Calculated properties

crystal & symmetry & functional & calculated density [g/cm³] & mean distance to the closest neighbouring atom [angstrom] & a-axis lattice constant [angstrom] & average Mg-site bond length (8 nearest neighbors) [angstrom] & measured \\
\hline
Ni2MgSn & Fm-3m & DFT (PBEsol) & 7.647 & 2.638 & 6.093 & 2.638 & a = 6.109 Å (Cu2AlMn type (L21)) \\